First-principles data

compound; space group; method; mean Bader charge (Ca) [e]; mean Bader charge (Zr) [e]; mean Bader charge (Ir) [e]
tetragonal CaZrIr2; P4/mmm; r²SCAN; 1.32; 1.79; -1.55